We ran r2SCAN on an unrelaxed geometry taken from a crystal on gaseous Ni(C12H28NP2Se)2 (C12H28NP2Se has SMILES CC(C)P(N=P([Se-])(C(C)C)C(C)C)C(C)C) (from the crystal with space group P21/c, 2 formula units per primitive cell) and found that its energy of the S = 1 state relative to the S = 0 state is 129 kJ/mol.
We ran optB88-vdW//rev-vdW-DF2 on SiCl3 adsorbed on Si-terminated tetragonal MoSi2(112) (remark: the same calculation in rev-vdW-DF2 missed its lab check; some starts fell apart, so it may be short-lived) and found that its reaction energy to form it from the gases HCl, SiH<sub>4</sub> and H<sub>2</sub> is -3.67 eV.
We ran r2SCAN on LuOs2 (P63/mmc) (remark: not checked against measurements) and found that its areal ballistic conductance for transport normal to the (0001) plane is 0.926 ×10¹⁵ S/m², its areal ballistic conductance for transport normal to the (10-10) plane is 0.513 ×10¹⁵ S/m², its areal ballistic conductance for transport normal to the (11-20) plane is 0.525 ×10¹⁵ S/m², its areal ballistic conductance for transport normal to the (10-11) plane is 0.682 ×10¹⁵ S/m² and its ⟨G/A⟩ in the ballistic limit, averaged over all plane normals is 0.709 ×10¹⁵ S/m².
When Si-site N in NbSi<sub>2</sub> (niobium disilicide) (#180) is calculated with PBEsol + defect scattering theory (remark: not checked against measurements), the direction-averaged residual resistivity per atomic percent in the dilute limit is 37.0 μΩ cm per at.%.
We ran HSE06 on Se adsorbed on free-standing single-layer 2H-WS<sub>2</sub> and found that its lowest-energy charge state for a mid-gap Fermi level is 0.00 e and its only stable defect charge is 0.00 e.
When the gas-phase dissociation CH2=CMeCOOMe → CH3OCO + CH3CCH2 (parent molecule: methyl methacrylate) is calculated with CCSD(T)//ωB97X-D3(BJ) (remark: not checked against measurements), the energy required to break the bond at T = 0 K is 4.39 eV.
When the aqueous equilibrium [Si(C3H2O4)(OH)3]⁻ + C3H4O4 ⇌ [Si(C3H2O4)2(OH)(H2O)]⁻ + H2O (ligand, in any protonation state: malonate) is calculated with PBE0-D3(BJ)/SMD//B3LYP-D4 with no outer waters (remark: not checked against measurements, and ωB97M-V/SMD's mean absolute error on binding constants is 8.1 log units), the log10(K<sub>eq</sub>) at T = 25 °C is -0.2.
We ran scalar-relativistic PBE0 on the isolated neutral Sc–Sn diatomic system (lowest electronic state found, head-on collision, by centre-of-mass energy) (remark: not checked against measurements) and found that its turning-point distance for a collision energy of 1000 eV is 0.605 Å and its turning-point distance for a collision energy of 3000 eV is 0.4153 Å.